Simulation summary

At the r²SCAN+rVV10 level, SrYAgTe2S (Cmcm) shows an electron effective mass for density of states calculations of 0.56 m0, an effective density of states for electrons at T = 300 K of 1.1e+19 cm^-3, an energy separation between the two lowest conduction bands of 0.33 eV, a valence-band hole effective mass of 0.58 m0, a density of states effective mass of holes of 0.82 m0 and a 300 K effective density of valence-band states NV of 1.8e+19 cm^-3.

According to r2SCAN, VWAs₄ (Cm) has a zz component of the V electric-field-gradient tensor in its principal axis system of -2.66 ×10²¹ V/m², a V-site field-gradient asymmetry parameter of 0.80, a magnitude of the V quadrupole coupling constant of 3.35 MHz, a highest ν_NQR(V) of 0.669 MHz, a zz component of the W electric-field-gradient tensor in its principal axis system of 14.0 ×10²¹ V/m² and a W-site field-gradient asymmetry parameter of 0.98.

According to r2SCAN, SrAu₂Ga₅ (C2/m) has a width of the hyperbolic frequency range of 0.00 eV and an average interband ε₂ between 800 and 2500 nm of 46.

At the HSE06 level, Rb3Sc2USe6 (C2/m) shows a calculated VBM–CBM gap of 0.88 eV.

At the r2SCAN level, Ba₂HfIrO₆ (R-3m) shows a fractional change in magnetic moment per fractional change in volume of 0.06 and a bulk modulus B of 134 GPa.

At the r2SCAN level, Ir2PtZn8 (Cmmm) shows a width of the hyperbolic frequency range of 0.00 eV and an average interband ε₂ between 800 and 2500 nm of 41.

According to r2SCAN, ZrPtAg (I4mm) has a calculated Eg (with SOC) of 0.00 eV.

According to r2SCAN, Bi₃ScTi₃O₁₂ (Pc) has a Bi 6s orbital occupancy per atom of 1.8, a bismuth 6s band centre (filled states only, valence band top at zero) of -8.10 eV, a Bi 6p orbital occupancy per atom of 1.3, a bismuth 6p band centre (filled states only, valence band top at zero) of -3.79 eV, a Sc 3d orbital occupancy per atom of 1.1 and a scandium 3d band centre (filled states only, valence band top at zero) of -3.22 eV.

According to r2SCAN, La₂Pt₃InGa₄ (P-4m2) has a Ga 4p PDOS at EF (states/eV/Ga atom) of 0.45.

According to r2SCAN, Co₃RhAl₄ (P4/mmm) has an absorptive part of the interband relative permittivity at 3 eV of 9.9 and an absorptive part of the interband relative permittivity at 5 eV of 8.2.

At the r2SCAN level, Zr₂FeAs (P2₁/m) shows an unscreened plasma frequency of 2.28 eV, a vF,rms of 2.71 ×10⁵ m/s, a resistivity–mean free path product (ρλ) of 27.1 ×10⁻¹⁶ Ω m², a min. plasma freq. of 1.62 eV, a plasma frequency along the direction where it is highest of 2.63 eV and an electrical resistivity times electron mean free path (ρ·λ) for transport along the best axis of 20.9 ×10⁻¹⁶ Ω m².

According to r2SCAN, ScMnP (P-62m) has a volume-normalized absorption cross section of a small nanosphere in water (400–700 nm) of 16 μm²/μm³ and a volume-normalized absorption cross section of a small nanosphere in water (700–1350 nm) of 4.4 μm²/μm³.

According to r2SCAN, Sr₃Cu₂Si₄ (C2/m) has an absorptive part of the interband relative permittivity at 0.5 eV of 13, an absorptive part of the interband relative permittivity at 0.75 eV of 22, an absorptive part of the interband relative permittivity at 1 eV of 13, an absorptive part of the interband relative permittivity at 1.25 eV of 11, an absorptive part of the interband relative permittivity at 1.5 eV of 10 and an absorptive part of the interband relative permittivity at 2 eV of 11.

At the r2SCAN level, CaZn2GaGe (Imm2) shows a heat of formation of -0.40 eV atom⁻¹.

At the r²SCAN+U level, Tl₂NiPtO₆ (C2/m) shows a density of electronic states at εF of 0.016 per eV per atom.

According to r²SCAN+U+rVV10, CsMgMnBr₅ (C2/c) has a magnitude of the Mg quadrupole coupling constant of 6.75 MHz, a highest ν_NQR(Mg) of 1.82 MHz, a zz component of the Mn electric-field-gradient tensor in its principal axis system of -1.39 ×10²¹ V/m², a Mn-site field-gradient asymmetry parameter of 0.74, a magnitude of the Mn quadrupole coupling constant of 11.1 MHz and a highest ν_NQR(Mn) of 3.06 MHz.

According to r²SCAN+rVV10, RbRe3Cl10 (C2/m) has a zz component of the Rb electric-field-gradient tensor in its principal axis system of 3.46 ×10²¹ V/m², a Rb-site field-gradient asymmetry parameter of 0.24, a magnitude of the Rb quadrupole coupling constant of 11.2 MHz and a highest ν_NQR(Rb) of 5.65 MHz.

At the r2SCAN level, Pd₂PtP (Pnma) shows a Pd 4d orbital occupancy per atom of 9.2, a normalized first moment of the occupied Pd 4d projected density of states about EF of -3.46 eV, a Pt 5d orbital occupancy per atom of 8.9, a normalized first moment of the occupied Pt 5d projected density of states about EF of -3.62 eV, a P 3p orbital occupancy per atom of 3.4 and a normalized first moment of the occupied P 3p projected density of states about EF of -6.22 eV.

According to r2SCAN, LaRu2 (P63/mmc) has a real part ε1 of the complex permittivity for 633 nm light of -8.2 and an ε″(633 nm) of 35.

At the r2SCAN level, Th2Ni17-type Y₂Zn₁₇ shows an Y 4d PDOS at EF (states/eV/Y atom) of 0.75 and a Zn 3d PDOS at EF (states/eV/Zn atom) of 0.006.

At the r2SCAN level, Nb₁₄WIr (Cmmm) shows an unscreened plasma frequency of 5.94 eV, a vF,rms of 4.91 ×10⁵ m/s, a resistivity–mean free path product (ρλ) of 7.44 ×10⁻¹⁶ Ω m², a min. plasma freq. of 5.00 eV, a plasma frequency along the direction where it is highest of 7.04 eV and an electrical resistivity times electron mean free path (ρ·λ) for transport along the best axis of 5.30 ×10⁻¹⁶ Ω m².

According to r2SCAN, Rb2BiCu3F12 (R-3m) has a local magnetic moment on Cu of 0.96 μ_B.

At the r2SCAN level, TlHgZrF₇ (Cmcm) shows a calculated VBM–CBM gap of 4.40 eV.

At the r2SCAN level, Hf₆Ni₂S (C2/m) shows a real part ε1 of the complex permittivity for 633 nm light of 2.0 and an ε″(633 nm) of 18.

At the r²SCAN+U level, RbPaVO₄ (Imma) shows an electron effective mass for density of states calculations of 11 m0, an effective density of states for electrons at T = 300 K of 9.6e+20 cm^-3, a splitting between the lowest CB and the next like-spin CB of 0.00 eV, a valence-band hole effective mass of 12 m0, a density of states effective mass of holes of 12 m0 and a 300 K effective density of valence-band states NV of 1.1e+21 cm^-3.

At the r2SCAN level, NbSbO₄ (Cm) shows a ΔE_hull of 66 meV per atom, an E_coh of 5.63 eV atom⁻¹, a mass per unit volume of 5.02 g/cm^3 and an energy of formation including the spin-orbit interaction of -2.230 eV atom⁻¹. In the lab, NbSbO4 (stibiocolumbite, Pna21) shows a density of 5.68 g/cm³ (calculated from unit cell, X-ray).

According to r2SCAN, Ti₂Ni (Fd-3m) has an absorptive part of the interband relative permittivity at 3 eV of 24 and an absorptive part of the interband relative permittivity at 5 eV of 9.1.

According to r2SCAN, TiRhAuZn (P4mm) has an unscreened plasma frequency of 4.36 eV, a vF,rms of 4.34 ×10⁵ m/s, a resistivity–mean free path product (ρλ) of 12.4 ×10⁻¹⁶ Ω m², a min. plasma freq. of 4.27 eV, a plasma frequency along the direction where it is highest of 4.55 eV and an electrical resistivity times electron mean free path (ρ·λ) for transport along the best axis of 11.7 ×10⁻¹⁶ Ω m².

According to r²SCAN+rVV10, Co₅PdSe₁₂ (C2/m) has a net magnetization of 0.00 μ_B/atom.

According to r2SCAN, Sr₂Zn₂Ga (C2/c) has an unscreened plasma frequency of 2.73 eV, a vF,rms of 3.88 ×10⁵ m/s, a resistivity–mean free path product (ρλ) of 27.8 ×10⁻¹⁶ Ω m², a min. plasma freq. of 2.14 eV, a plasma frequency along the direction where it is highest of 3.17 eV and an electrical resistivity times electron mean free path (ρ·λ) for transport along the best axis of 21.6 ×10⁻¹⁶ Ω m².

At the r2SCAN level, Ca3PdGa3Ge2 (P-62m) shows a heat of formation of -0.69 eV atom⁻¹.

According to r²SCAN+U, Ba3NiRuSbO9 (P-3m1) has a net magnetization of 0.00 μ_B/atom.